Q: What does SCAN+rVV10 give for the (100) surface of ZrIn₂Al (space group No. 139) (4.1 Å film) (remark: doubtful: it includes the strain energy of another functional's geometry)?
A: The surface energy γ is 1.5 J/m².